Calculated properties

We ran DFT (r2SCAN) on a vacancy of S next to interstitial H in zinc-blende ZnS in F-43m (charge -1, C2v symmetry, atom: the defect's H, with 2 Zn as neighbours) (remark: the cell may be too small) and found that its Zn–H–Zn valence angle is 166 deg.
When one N2 molecule in non-crystalline TiSi2O6 is calculated with transition-state theory on PBE0-D3(BJ) on r2SCAN+rVV10 geometries (remark: not checked against measurements; a learned potential made the glass; uncertain by an order of magnitude or more; a real film may be far more permeable), the log10 P (P in mol m⁻¹ s⁻¹ Pa⁻¹, dilute gas, 25 °C, median of 5 cells) is -35.9, the log10 P (P in mol m⁻¹ s⁻¹ Pa⁻¹, dilute gas, 200 °C, median of 5 cells) is -28.2, the log10 P (P in mol m⁻¹ s⁻¹ Pa⁻¹, dilute gas, 400 °C, median of 5 cells) is -24.3 and the log10 P (P in mol m⁻¹ s⁻¹ Pa⁻¹, dilute gas, 900 °C, median of 5 cells) is -20.3.
When Si-O bond breaking by H2O in the water-solvated Si(OH)F2-OSiH3 cluster model of SiO2 (6 additional explicit water molecules, pure water, associative mechanism) is calculated with ωB97M-V/SMD//B3LYP-D4 (remark: this method missed its lab check), the ΔG‡(25 °C, largest rise from reactants or any earlier minimum) is 33.0 kJ mol⁻¹ and the log10 of the per-bond transition state theory rate in s⁻¹ at 25 °C in pure H2O is 7.0.
We ran harmonic transition-state theory on rev-vdW-DF2 on the reaction Ru(MeCp)2* → Ru(cyclo[C(CH2)CHCHCHCH])(MeCp)* + H* on Ru(0001) precovered with 7.5 NH per nm² (surface cell area 1.59 nm²) (remark: this method missed its lab check on clean surfaces' barriers; the layer has a lower arrangement that the search missed; any barrier to entering the layer is left out; may be too fast, as any rise to the separated fragments isn't counted) and found that its log10 of the reactive sticking probability at 300 °C, assuming no blocking by the layer is -3.9.
We ran DFT (PBEsol) on the band of the twist of CH2 bonded to two C (the higher in wavenumber of 2 such; one mode per cell) at the reacting site after the step Ru(chd)(CO)3 → Ru(chd)(CO)2* + CO (chd = 1,3-cyclohexadiene) on (0001) surface of β-Si3N4 bearing 6.0 NH2 and 6.0 NH per square nanometer (cell area 1.5 nm²) (remark: such values missed their lab check in r2SCAN+rVV10; the product may have lower forms) and found that its harm. freq. is 1201 cm^-1.
When the reaction Ba(CH3)* + F* + CH4(g) → Ba(CH3)2* + HF(g) at a top Ba atom (originally bonded to 7 F) on BaF2(111) facet (1.48 nm² surface cell) is calculated with RPBE//r2SCAN+rVV10 (remark: not checked against measurements), the ligand uptake energy (negative = exothermic) is 3.23 eV.
We ran RPBE//r2SCAN+rVV10 on the reaction Al(tfac)2* + F* → Al vacancy + AlF(tfac)2(g) (tfac = trifluoroacetylacetonate) at a top Al atom (originally bonded to 6 F) on α-AlF3(01-12) at its sixfold site (1.92 nm² cell) (remark: not checked against measurements; a state may be metastable) and found that its ΔE_des of the etch product is 0.94 eV.
When interstitial Pt in rhombohedral BaTiO3 in R3m (with the pure elements as reservoirs) is calculated with hybrid DFT (HSE06) (remark: a lower state may be missing; a hybrid suits this metal reservoir poorly; not checked against measurements), the defect formation energy at mid-gap is 3.87 eV, the stable charge state q at midgap E_F is 2 e, the ΔE_f(q = +4) with the Fermi energy at the VBM is -1.80 eV, the ΔE_f(q = +3) with the Fermi energy at the VBM is -1.26 eV, the ΔE_f(q = +2) with the Fermi energy at the VBM is -0.29 eV and the ΔE_f(q = +1) with the Fermi energy at the VBM is 3.29 eV.
When interstitial oxygen near the interface between amorphous HfO2 and the underlying amorphous InGaZnO4 (5.9 Å from interface 2 on the amorphous InGaZnO4 side, bonds to 1 In, 1 O, 1 Zn in charge state 0 and to 1 Ga, 1 In, 1 Zn in charge state -2) is calculated with TASK (remark: one site in one model; a metastable level in HSE06; the glass itself may hold the carrier; its depth differs with its charge; the same calculation in HSE06 missed its lab check), the -1/-2 trap level above the valence band edge of amorphous InGaZnO4 is 0.51 eV.
When an O atom (bonded to 3 Ga; 3.09 Å from the defect) at an O vacancy (charge +2; the missing O was bonded to 3 Ga; nearest metals Ga at 2.4 Å, Ga at 2.5 Å, Ga at 2.7 Å, Ga at 3.1 Å and Ga at 3.7 Å) in amorphous Ga2O3 (a-Ga2O3) is calculated with DFT (r2SCAN) (remark: such values missed their lab check; a learned potential made the glass; includes a lasting rearrangement of the glass), the ¹⁷O quadrupole coupling C_Q (eQV_zz/h) is 6.56 MHz and the quadrupolar asymmetry parameter η_Q is 0.28.
We ran PBE0-D3(BJ)/SMD//B3LYP-D4 on aqueous Sn–N bond scission via acid hydrolysis with H3O⁺ in a SnF3-NHSn(OH)3 cluster representing the oxidized surface of tin nitride (reactants plus 3 explicit H2O, etchant conc. 1 M, hydrolysis route) (remark: this method missed its lab check; includes the metal's uptake of water; the metal may hold too few waters; forms with a further bridge, which can be much lower, were left out) and found that its Gibbs energy change ΔG for forming the prereaction complex from the separated reactants at 25 °C is -157.0 kJ mol⁻¹, its relative free energy of the transition state with respect to the separated reactants, Sn-N scission and H transfer at 25 °C is -68.2 kJ mol⁻¹ and its ΔG of the product complex vs. separated reactants (25 °C) is -170.2 kJ mol⁻¹.
When gaseous RhF2Cl (name: chlorodifluororhodium) is calculated with binary-encounter-Bethe (BEB) theory on G0W0 levels//ωB97X-D3(BJ) (remark: not checked against measurements), the Maxwellian-averaged ionization rate coefficient at an electron temperature of 2 eV is 1.3e-16 m³/s, the Maxwellian-averaged ionization rate coefficient at an electron temperature of 3 eV is 1.4e-15 m³/s, the Maxwellian-averaged ionization rate coefficient at an electron temperature of 5 eV is 1.1e-14 m³/s and the Maxwellian-averaged ionization rate coefficient at an electron temperature of 10 eV is 6.3e-14 m³/s.
When the reaction Sr-O + H2 → Sr-H + H-O of one molecule with one Sr-O bond in amorphous SrTiO3 (at one 2.36 Å bond picked as typical, with the attacked Sr bonded to 8 O, and the leaving O to 1 Ti and 3 Sr at angles of 102°, 110° and 118° to the bond, in the product) is calculated with r2SCAN+rVV10 (remark: a learned potential made the glass; other bonds change too; reducing the cations instead may be far more favourable; the attacked bond doesn't fully break), the Sr···O separation of the attacked centre and the leaving atom is 2.44 Å, the distance from the molecule-derived attacking H to the attacked Sr site is 2.62 Å, the distance of the transferred hydrogen from the incoming molecule's attacking hydrogen is 3.48 Å and the distance d(O–H) between the leaving and transferred atoms is 1.06 Å.
We ran r2SCAN ΔSCF on an In atom (neighbours O at 2.03, 2.07, 2.08, 2.14 and 2.32 Å; nearest metal Ga at 2.99 Å; 2.76 Å from the defect) at interstitial H (charge +1; as a hydroxyl; nearest metals Ga at 2.5 Å, Ga at 2.6 Å, In at 2.8 Å, Ga at 2.8 Å and In at 2.9 Å) in amorphous In-Ga oxide (In:Ga = 1:5) (remark: not checked against measurements; a learned potential made the glass; without the cell's charged background, about 0.2 eV higher per unit of positive charge) and found that its In 3d binding energy relative to the average for indium in the defect-free film is 0.34 eV.
We ran DFT (r2SCAN) on GaN in the flat-layer P6_3/mmc-type hexagonal structure (planarity imposed), with Mg on 8.33% and Ta on 4.17% of cation sites (no applied stress, one SQS realization with cell contents Ga42Mg4Ta2N48) (remark: not checked against measurements) and found that its lattice constant a is 3.336 Å and its c lattice parameter is 4.699 Å.
We ran binary-encounter-Bethe (BEB) theory on G0W0 levels//ωB97X-D3(BJ) on gaseous SiCl3(acac) (name: (acetylacetonato)trichlorosilane) (remark: not checked against measurements) and found that its Maxwellian-averaged ionization rate coefficient at an electron temperature of 2 eV is 5.7e-16 m³/s, its Maxwellian-averaged ionization rate coefficient at an electron temperature of 3 eV is 5.1e-15 m³/s, its Maxwellian-averaged ionization rate coefficient at an electron temperature of 5 eV is 3.5e-14 m³/s and its Maxwellian-averaged ionization rate coefficient at an electron temperature of 10 eV is 1.9e-13 m³/s.